Task: estimate the non-spin-polarized r2SCAN+rVV10//rev-vdW-DF2 in VASP result for CH2C(CH)CH2* → CH2C(C)CH2* + H* on Ru(10-15) (remark: the same calculation in rev-vdW-DF2 missed its lab check; these minima needn't be the lowest).
Answer: forward barrier from the local minimum just before the transition state 0.022 eV and reverse barrier from the local minimum just after the transition state 0.798 eV

Q: What does r2SCAN+rVV10//rev-vdW-DF2 give for the reaction N2H4* → NH2NH* + H* on Ir(111) precovered with 3.9 NH per nm² (1.03 nm² cell) (remark: the same calculation in rev-vdW-DF2 missed its lab check on clean surfaces' barriers; the layer has a lower arrangement that the search missed; the search may have missed a lower arrangement of the layer; any barrier to entering the layer is left out)?
A: The energy of the transition state relative to the gas-phase reactant is -0.77 eV.

Task: estimate the ωB97X-D3(BJ) result for gaseous TeO2(OH) (name: hydroxodioxotellurium).
Answer: zero-point energy 0.488 eV, lowest harmonic wavenumber 101 cm-1 and highest harmonic wavenumber 3808 cm-1

Task: estimate the HSE06 on r2SCAN geometries result for an In atom (neighbours O at 2.03, 2.10, 2.13 and 2.18 Å; H at 1.94 Å; nearest metal In at 3.21 Å; 1.94 Å from the defect) at an O vacancy holding one H (charge -1; as H on metal; the missing O was bonded to 3 In and 1 Zn; nearest metals In at 1.7 Å, Zn at 2.0 Å, In at 2.5 Å, In at 2.7 Å and In at 2.8 Å) in low-density a-InGaZnO4 model with ρ = 5.53 g·cm⁻³ (remark: such values missed their lab check, which had only other elements; a learned potential made the glass; it may ionize in a larger cell; metals trap two of the electrons, and in HSE06 such forms are almost never as stable as charge +1).
Answer: quadrupole coupling C_Q of ¹¹⁵In 226 MHz and field-gradient asymmetry η 0.66

Task: estimate the RPBE//r2SCAN+rVV10 result for the etch step *AlH + *H → AlH2(g) (the Al is an adatom, and takes H from the terrace) on Al(111) with a terrace H coverage of 0.9 nm⁻² (1.10 nm² slab cell) (remark: not checked against measurements; the saddle may be that of another motion).
Answer: activation barrier (from the start of the path) 0.09 eV and reverse barrier (from the adsorbed products) 0.55 eV

Task: estimate the ωB97M-V//r2SCAN+rVV10 result for the reaction O-H* + HfCp(NMe2)3 → O-Hf(C5H5)(NMe2)2* + HNMe2 (HfCp(NMe2)3 = (cyclopentadienyl)tris(dimethylamido)hafnium) at a full inhibitor layer of 1,3-dimethylimidazol-2-ylidene (bound by IMe + H* → C5H9N2*; 0.8 per nm²) on a-HfO2 (6.7 OH/nm²) (in-plane cell area 1.19 nm²) (remark: not checked against measurements; one patch of a glass that a learned potential made; the top may be a constrained point on the way into the layer).
Answer: transition-state energy (relative to the separated reactants) -1.06 eV and shift of the transition-state energy by the inhibitor (inhibited less uninhibited surface, each at its best site) 0.75 eV

Q: What does transition-state theory on r2SCAN+rVV10 give for the reaction Ru(PhEt)(Et-chd·H)* + H2 → Ru(Et-chd·H)(H2)* + PhEt on Cu2O(100) with 5.6 bridging OH per nm² (a model of copper's native oxide), carrying the product of O-H* + Ru(PhEt)(Et-chd) → O-Ru(PhEt)(Et-chd·H)* (1.43 nm² supercell, gas pressure 10 Pa) (remark: not checked against measurements; a lower path may exist; from a constrained structure, not a true saddle; with estimated vibrations)?
A: The Arrhenius activation energy of the reaction from the adsorbed state (250 °C) is 0.94 eV, the log10 of the prefactor of the reaction from the adsorbed state in s⁻¹ (250 °C) is 11.4, the log10 of the rate constant of the reaction from the adsorbed state in s⁻¹ (250 °C) is 2.3 and the log10 of the reaction probability per collision (250 °C) is -9.9.

Task: estimate the r2SCAN+rVV10 result for orthorhombic Pca2₁ ZrO2 ((101) growth plane, +1% biaxial strain).
Answer: volume per cation site 34.28 Å³, mean polar displacement of the anions from their fluorite sites 0.278 Å and mean in-plane stress (positive if tensile) 3.5 GPa

Task: estimate the DFT-PBEsol result for the band of the O-H stretch of OH bonded to Si (2 modes per cell) at the reacting site before the step O-H* + SiMe3Cl → O-SiMe2Cl* + CH4 on amorphous SiO2 with a surface OH density of 4.1 nm⁻² (1.5 nm² per periodic cell) (remark: such values missed their lab check in r2SCAN+rVV10; one small patch, and a learned potential made the glass).
Answer: harmonic wavenumber (intensity-weighted mean) 3742 cm-1

Task: estimate the r2SCAN + Landauer transport result for substitutional Mg on the Mo site at the (112)[1-10] symmetric tilt grain boundary of C11b MoSi2 (with 2.44 solute atoms per square nanometre) (remark: this method missed its lab check on pure metals' clean boundaries; may not be converged; sensitive to the cell, as the crystal has few channels).
Answer: specific resistance added to the clean boundary's -3 fΩ m², specific resistance 11.8 fΩ m², mean electron reflection probability 60.5 % and Landauer conductance per area 0.05129 ×10¹⁵ S/m²

Task: estimate the DFT-r2SCAN result for O interstitial in amorphous In-Ga-Zn-O (In:Ga:Zn = 4:2:3) (at a site where it rests at charge 0 as a peroxide ion, with O bonded to In at 2.12 Å, In at 2.20 Å, In at 2.55 Å, and O bonded to Zn at 1.94 Å, In at 2.18 Å, Ga at 2.23 Å) (remark: a learned potential made the glass; not checked against measurements, and a related check on crystals missed; one site in one model; includes a lasting rearrangement of the glass).
Answer: transition level above valence band (0/-2) 0.58 eV

Q: What does RPBE-D3//r2SCAN+rVV10 give for SiMe3(NHSiMe3) adsorbed on bare AlN(10-10) (adsorbed as the whole molecule, 0.59 per square nanometre) (remark: not checked against measurements; at best metastable, as a reacted form is lower in r2SCAN+rVV10)?
A: The adsorption energy (negative if bound) is -1.97 eV.

Task: estimate the HSE06 on r2SCAN geometries result for an O atom (of a hydroxyl; neighbours Zn at 2.00 Å (which has 4 O), Zn at 2.11 Å (4 O), Zn at 2.14 Å (4 O); H at 0.972 Å; 0.97 Å from the defect) at interstitial H (charge +1; as a hydroxyl; nearest metals Zn at 2.4 Å, Zn at 2.5 Å, Zn at 2.5 Å, Zn at 2.6 Å and Zn at 2.6 Å) in non-crystalline Ga-Zn oxide of metal composition Ga:Zn = 1:5 (remark: such values missed their lab check; a learned potential made the glass).
Answer: quadrupole coupling C_Q of ¹⁷O -6.57 MHz and field-gradient asymmetry η 0.12

Task: estimate the DFT-r2SCAN result for zinc blende GaN doped with 8.33% Dy on the cation sites (fully relaxed, single Ga44Dy4N48 SQS) (remark: not checked against measurements).
Answer: lattice constant a 4.562 Å

Task: estimate the r2SCAN on HSE06 geometries result for a tungsten-for-gallium substitution (W_{Ga}) in beta-gallium oxide (charge +2, spin 1/2, on the Ga site with 6 O at a mean 2.00 Å, about Cs symmetry, nucleus: O with 2 Ga at 1.89 to 2.04 Å and 1 W at 1.93 Å, 1.93 Å from the atom with the most spin, mean of 2 alike) (remark: the sign means little, as η is near 1).
Answer: quadrupole coupling eQVzz/h of ¹⁷O 2.25 MHz

Q: What does collision theory for hard spheres 5 Å across give for the homogeneous gas reaction in which AlF3 and Al(C2H5)3 swap ligands to yield Al(C2H5)F2 and Al(C2H5)2F (remark: not checked against measurements; no saddle was found, and the real rate may be far lower; the pair may be trapped as a complex)?
A: The log10 of an upper bound on the rate constant in cm³ molecule⁻¹ s⁻¹ (100 °C, high-pressure limit) is -9.5, the log10 of an upper bound on the rate constant in cm³ molecule⁻¹ s⁻¹ (200 °C, high-pressure limit) is -9.4, the log10 of an upper bound on the rate constant in cm³ molecule⁻¹ s⁻¹ (300 °C, high-pressure limit) is -9.4 and the log10 of an upper bound on the rate constant in cm³ molecule⁻¹ s⁻¹ (400 °C, high-pressure limit) is -9.4.